{"compound": "NaAgCdS2", "space_group": "P3m1", "method": "r2SCAN", "conduction-band effective mass [m_0]": 0.15}
{"compound": "AgAuS2", "space_group": "C2/m", "system": "+2% [100] uniaxial strain", "method": "HSE06+D3(BJ)", "volume per atom [Å³ per atom]": 20}
{"compound": "Cs2TlVSe4", "space_group": "I-42m", "system": "uniaxial strain ∥ [110]: -2.25%, transverse dimensions constant", "method": "PBEsol", "remark": "without LO-TO splitting", "highest optical phonon frequency at Γ [cm^-1]": 382}
{"compound": "CsRbAu2I2F4", "space_group": "Cm", "method": "PBEsol", "remark": "doubtful", "hole effective mass (harmonic mean over directions) [m_0]": 2.139}
{"compound": "HgSnAs2", "space_group": "I-42d", "method": "PBEsol", "volume per atom [Å³ per atom]": 28}
{"compound": "Ca2HfTiSb4", "space_group": "P2/m", "method": "HSE06", "average DOS within approximately ±0.2 eV of the Fermi level [states/eV per atom]": 0.177}
{"compound": "Sr3VAsO8", "space_group": "R3m", "method": "r2SCAN", "formation energy [eV per atom]": -2.8}
{"compound": "MgZn4Se2Te3", "space_group": "R3m", "system": "+2% uniaxial strain along [1-100]", "method": "HSE06", "theoretical minimum direct energy gap [eV]": 1.483, "strain energy per atom [meV per atom]": 2.079, "σ_uniaxial (tensile > 0) [GPa]": 1.217}